Calculated properties

Calculations on an F atom (bonded to Si; accepting an H bond from O) of intact adsorbed SiF2 on amorphous SiO₂ surface with OH at an areal density of 4.1 nm⁻² (coverage 0.69 per nm²) with HSE06 ΔSCF on r2SCAN+rVV10 geometries (remark: its lab check passed, but had no case like this; one small patch, and a learned potential made the glass; the surface is metastable, as it has a lower form; at best metastable, as a reacted form is lower) yield a F 1s BE (vs. E_vac of the adsorbate-free surface, one-point calibration to experiment) of 691.32 eV.
Calculations on an F atom (in F2S; bonded to S; one of 2 alike) of reacted SF4 (split into F2OS (with O from the slab, with no bond to the surface), HF (with H from the slab, with no bond to the surface) and F (on Al)) on amorphous Al2O3 with 7.2 OH per nm² (coverage 0.90 per nm²) with HSE06 ΔSCF on r2SCAN+rVV10 geometries (remark: its lab check passed, but had no case like this; one small patch, and a learned potential made the glass; the surface is metastable, as it has a lower form; other products may be lower) yield a F 1s BE (vs. E_vac of the adsorbate-free surface, one-point calibration to experiment) of 692.11 eV.
Calculations on an F atom (bonded to Hf; F-Hf 1.96 Å) of intact adsorbed HfF4 on Si(100)-(2×1), with one Cl on each dimer atom (coverage 0.85 per nm²) with HSE06 ΔSCF on r2SCAN+rVV10 geometries (remark: its lab check passed, but had no case like this; at best metastable, as a reacted form is lower) yield a F 1s BE (vs. E_vac of the adsorbate-free surface, one-point calibration to experiment) of 690.05 eV.
Calculations on an F atom (bonded to C; one of 4 alike) of intact adsorbed hexafluorobutadiene on clean TiN(100) slab (coverage 0.86 per nm²) with PBEsol ΔSCF on r2SCAN+rVV10 geometries (remark: its lab check passed, but had no case like this; partly dissociated, with a bond stretched by over 18%; at best metastable, as a reacted form is lower) yield an EB(F 1s) (EF = 0, calibrated to one experimental line) of 686.79 eV.
Calculations on an F atom (in ClF2; bonded to Cl, and to In of the surface) of reacted ClF3 (split into ClF2 (on In and O) and F (on Zn)) on InGaZnO₄ (amorphous, bare surface) (coverage 0.86 per nm²) with PBEsol ΔSCF on r2SCAN+rVV10 geometries (remark: its lab check passed, but had no case like this; one small patch, and a learned potential made the glass; other products may be lower; less sure, as electrons probably drifted into a level that the hole pulls down) yield a F 1s BE (vs. E_vac of the adsorbate-free surface, one-point calibration to experiment) of 690.87 eV.
With HSE06 ΔSCF on r2SCAN+rVV10 geometries, we obtain for an F atom (bonded to Hf of the surface) of reacted CF2 (split into CHF (with H from the slab, on O) and F (on Hf)) on OH-terminated m-HfO₂(-111) (terminal OH: 2.3 nm⁻², bridging OH: 2.3 nm⁻²) (coverage 0.76 per nm²) (remark: its lab check passed, but had no case like this; other products may be lower) a F 1s BE (vs. E_vac of the adsorbate-free surface, one-point calibration to experiment) of 689.26 eV.
With PBEsol ΔSCF on r2SCAN+rVV10 geometries, we obtain for an F atom (bonded to Mo, and to Ru of the surface; F-Mo 2.10 Å, F-surface Ru 2.19 Å; one of 2 alike) of intact adsorbed MoF6 on bare (0001)-oriented ruthenium surface (coverage 0.99 per nm²) (remark: its lab check passed, but had no case like this; at best metastable, as a reacted form is lower) an EB(F 1s) (EF = 0, calibrated to one experimental line) of 683.38 eV.